{"formula": "iron niobium sulfide FeNb2S6", "sg": "#8", "case": "uniaxial strain ε = +0.8% along [010]", "xc": "vdW-DF-C09", "remark": "doubtful", "hole effective mass (harmonic mean over directions) [m_0]": 1.929}